| Formula | Case | Theory | Remark | Result |
|---|---|---|---|---|
| a-Ta2O5 with an OH site density of 4.7 sites/nm² | reaction O-H* + MoCp2H2 → O-MoH2(C5H5)* + CpH (MoCp2H2 = bis(cyclopentadienyl)dihydridomolybdenum), in-plane cell area 1.27 nm² | rev-vdW-DF2//r2SCAN+rVV10 | r2SCAN+rVV10 missed its lab check on barriers; one patch of a glass that a learned potential made; the slab has a lower form | Ea from the adsorbed state 1.95 eV; ETS − E(separated reactants) 0.83 eV |
| OH-terminated amorphous TiO2 (4.1 groups/nm²) with Mo(C6H6)* from Mo(C6H6)2 adsorption (C6H6 given off as the byproduct) | reaction Mo(C6H6)* + H2 → MoH(C6H6)* + H* (with that H on an atom that held the fragment), in-plane cell area 1.46 nm² | optB88-vdW//r2SCAN+rVV10 | not checked against measurements; a lower path may exist; one patch of a glass that a learned potential made; the precursor's own reaction is doubtful; the reference surface relaxed to a lower form | ETS − E(separated reactants) 1.21 eV |
| a-Al2O3 with an OH site density of 7.2 sites/nm² | reaction MoCl5 → MoCl4* + Cl* at a full inhibitor layer of FC6H4NH2 (bound by FC6H4NH2 + OH* → C6H5NF* + H2O; 3.6 per nm²), cell footprint 1.11 nm², gas pressure set to 10 Pa | transition-state theory on optB88-vdW//r2SCAN+rVV10 | not checked against measurements; an unconfirmed saddle; one patch of a glass that a learned potential made; the adsorbed precursor is ionized, so this holds only at about one per cell; the slab has a lower form; with estimated vibrations | log10 of the rate constant from the adsorbed state in s⁻¹ at 400 °C 0.3 |
| amorphous SiO2 with 4.1 OH per nm² | reaction [C6H5O]* + Ru(tmm)(CO)3 → [C6H5O]Ru(tmm)(CO)2* + CO (Ru(tmm)(CO)3 = tricarbonyl(trimethylenemethane)ruthenium) at a full inhibitor layer of phenol (bound by phenol + OH* → C6H5O* + H2O; 4.1 per nm²), less one molecule per cell,, 1.45 nm² cell | r2SCAN+rVV10 | not checked against measurements; one patch of a glass that a learned potential made; the slab has a lower form | reaction energy to the adsorbed products, relative to the separated reactants 1.70 eV; ΔE_rxn (separated reactants → separated products) 1.86 eV |
| clean Ru(0001) | reaction MeSO3H → O3SMe* + H* (by O-H scission; MeSO3H = methanesulfonic acid), in-plane cell area 1.01 nm² | RPBE//r2SCAN+rVV10 | r2SCAN+rVV10 missed its lab check on barriers | ETS − E(separated reactants) 0.36 eV |
| dimerized Si(100)-(2×1) slab bearing one OH per dimer along one side of the row and one H per dimer along the other | tricarbonyl(trimethylenemethane)ruthenium adsorbed on a full inhibitor layer of (dimethylamino)trimethylsilane (bound by SiMe3(NMe2) + H* → SiC3H9* + C2H7N; 3.4 per nm²), in-plane cell area 1.18 nm² | optB88-vdW//r2SCAN+rVV10 | not checked against measurements | adsorption energy of the intact molecule, negative when bound -0.55 eV |
| clean Cu(111) | reaction Hf(MeCp)2Me2 → C14H19Hf* + H* (by C-H scission; Hf(MeCp)2Me2 = dimethylbis(methylcyclopentadienyl)hafnium) at a full inhibitor layer of butanethiol (bound by BuSH → C4H9S* + ½ H2; 6.1 per nm²), less one molecule per cell,, in-plane cell area 1.48 nm² | r2SCAN+rVV10 | an unconfirmed saddle | reacting C–H bond distance at the saddle point 1.99 Å; reacting H–Cu bond distance at the saddle point 1.95 Å; reacting C–Cu bond distance at the saddle point 3.20 Å |
| a-HfO2 with an OH site density of 6.7 sites/nm² | HfCl4 adsorbed on a full inhibitor layer of FC6H4NH2 (bound by FC6H4NH2 + OH* → C6H5NF* + H2O; 3.3 per nm²), less one molecule per cell,, in-plane cell area 1.19 nm² | optB88-vdW//r2SCAN+rVV10 | not checked against measurements; includes a rearrangement of the surface; one patch of a glass that a learned potential made | adsorption energy of the intact molecule, negative when bound -2.57 eV |